1. BaCaScTiO6 (space group F-43m): DFT-HSE06 mean density of states in a window of roughly ±0.2 eV centred on EF 0.442 states/eV per atom
2. W3Se3S2Te (space group Cm): rev-vdW-DF2 electron band mass 0.59 mₑ